Calculated properties

| Compound | Space group | Functional | Result |
|---|---|---|---|
| InGaSiS4 | I222 | r2SCAN | calculated direct band gap 2.93 eV |
| CsRb2PdF5 | P4/mbm | r2SCAN+rVV10 | atomic volume 19.6 Å^3/atom |
| Fe9Si5O20 | C2 | r2SCAN+U | atomic volume 10.1 Å^3/atom |
| K2LiCuTe2 | Ibam | PBE | magnetic moment 0.00 Bohr magnetons per atom |
| BaSbO3 | C2/m | DD-r2SCANH with spin-orbit coupling | DD-r²SCANH Eg(min. direct) − Eg(fundamental) 0.11 eV |
| FrCaBr3 | Pm-3m | HSEsol | magnetic moment 0.00 Bohr magnetons per atom |
| VRhPd2 | P4/mmm | r2SCAN | density 10.75 g cm⁻³; energy above the convex hull of competing phases 67 meV/atom; cohesive energy 4.84 eV atom⁻¹; density of states at the Fermi level 1.01 per eV per atom |
| NaSrN | P4/nmm | r2SCAN | density 4.04 g cm⁻³; cohesive energy 2.75 eV atom⁻¹ |
| Tl2SrO4 | Pnma | HSE06 | calculated direct band gap 1.23 eV; density 9.25 g cm⁻³; energy above the convex hull of competing phases -19 meV/atom |
| KCrO2 | P6_3/mmc | r2SCAN+rVV10 | E_f -2.21 eV atom⁻¹ |
| Yb3Ga4Al5 | P4/mmm | r2SCAN | shear modulus μ 63.7 GPa; tensile modulus 148 GPa |
| BaOs4P12 skutterudite | - | PBE | atomic volume 16.1 Å^3/atom |